Calculated properties

ordered Sr0.5Ca0.5Pb3 (P4/mmm) by DFT (r2SCAN) → formation energy referenced to the Pm-3m phases of SrPb3 and CaPb3 -0.29 meV atom⁻¹